Simulation summary

Within PET-MAD-S 1.6+D3(BJ) (machine-learned potential), CuHg2BSeS3 in P1, #1 is found to have a ΔE_mix vs. I-4 CuHg2BS4 and I-4 CuHg2BSe4 of 0.442 meV atom⁻¹.